Calculated properties

monoclinic Ga3AlP2As2 [Cm, monoclinic], (010) face, slab thickness = 5.9 Å; DFT (PBEsol); VBM depth below vacuum: 5.27 eV
InCu3O2 [R-3m], (0001) surface, 6.5 Å film; DFT (PBEsol); VBM depth below vacuum: 4.79 eV
WMoS4 [Cm], sheet, 1 layer; HSE06 hybrid DFT; VBM depth below vacuum: 6.21 eV
β-Y2Si2O7, (110) face, slab thickness = 10.8 Å; DFT-LDA; VBM depth below vacuum: 6.66 eV